BaGa2Mg4Si (P4/mmm) | vdW-DF3-opt1 | ΔHf: -0.30 eV/atom
ClF3K2Pd (Amm2) | PET-MAD-S 1.6 (machine-learned potential) (remark: without LO-TO splitting) | highest phonon wavenumber at q = 0 (without LO–TO splitting): 506 cm-1
CdLa3Y2 (P4/mmm) | PBEsol (remark: without LO-TO splitting) | highest phonon wavenumber at q = 0 (without LO–TO splitting): 119 cm-1
palmierite-type Ba3Nb2O8, -0.8% biaxial strain in the (0001) plane | HISS | calculated minimum direct band gap: 7.023 eV
LiTe2Y (R-3m) | PET-OMAD-S (machine-learned potential) | ΔHf: -1.32 eV/atom
Al2La2NiPd3 (P3m1) | HSE06 (remark: doubtful: it includes the strain energy of another functional's geometry) | ΔHf: -0.90 eV/atom
Ge7Si3 (R3m) | HSE06 | calculated band-gap energy: 0.93 eV
BiO4Sc (P2/c) | MACE-MPA-0 (machine-learned potential) | ΔHf: -2.12 eV/atom
AgGaSe2 (silver gallium selenide) (P42/m) | r2SCAN+D3(BJ)+SOC | ΔHf: -0.40 eV/atom; vs observed: AgGaSe2 (I-42d): formation enthalpy = -239.4 kJ/mol (298 K, EMF)
Bi4HgPb2Zn (I-4) | HSE06 | near-Fermi-level density of states (DOS, window half-width ≈ 0.2 eV): 0.139 states/eV per atom
BaN2Se4SrTa2 (I4mm) | r2SCAN+rVV10 | mean atomic volume: 22.1 Å³ per atom
CdMg3Te4 (P-43m) | LDA (remark: doubtful: it includes the strain energy of another functional's geometry) | energy relative to the composition-weighted average of CdTe and MgTe in their F-43m forms: 2.015 meV atom⁻¹
N (nitrogen) (P63/mmc) | HSE06+BSE | electron–hole binding energy of the lowest direct excitonic state: 6.224 eV | first bright exciton energy EX: 7.433 eV | refractive index at 589 nm including excitonic effects: 1.392; vs observed: N2 (solid): refractive index = 1.22 (4 K)
AlAs3BGa (P3m1), +3% biaxial strain in the (0001) plane | r2SCAN | calculated band-gap energy: 0.31 eV
GaInSe2 (Pmn21) | PBEsol | bulk elastic modulus: 33 GPa
Ti2C (P-3m1) | HISS | calculated band-gap energy: 0.00 eV
Ca6O8Pt (Fm-3m) | PBEsol | lowest zone-center optical phonon frequency (negative if imaginary): 141.2 cm-1 | one-third of the trace of the high-frequency dielectric tensor: 3.969 | average lattice thermal conductivity at 300 K: 11.33 W m-1 K-1 | isotopically pure lattice thermal conductivity κ_pure at 300 K, averaged over x, y and z: 11.46 W m-1 K-1 | n∞ (orientational average): 1.992 | ne − no: 0.000
Ge4Mg2S3Se3 (Cm) | HSE06 | calculated band-gap energy: 0.94 eV
Li2MgCdAs2 (P-4m2) | r2SCAN | ΔHf: -0.76 eV/atom
CuGa2Te4 (P-42m) | LAK (remark: doubtful: it includes the strain energy of another functional's geometry) | ΔHf: -0.30 eV/atom
Ba2BrIO (C2/m), on the lattice of Sr2OBrI | Hartree-Fock | calculated minimum direct band gap: 10.90 eV
ScAl2N3 (P-6m2), -1.5% uniaxial strain along [1-100] | WC | calculated band-gap energy: 2.29 eV
HfZrO4 (HZO) (P-4m2), +3% shear strain between [001] and [110] | r2SCAN (remark: without LO-TO splitting) | highest phonon wavenumber at q = 0 (without LO–TO splitting): 668 cm-1
RbI (rubidium iodide) (F-43m) | RPA@r2SCAN | ΔHf: -1.72 eV/atom; vs observed: RbI (Fm-3m): formation enthalpy = -80.6 kcal/mol (single crystal, 298 K)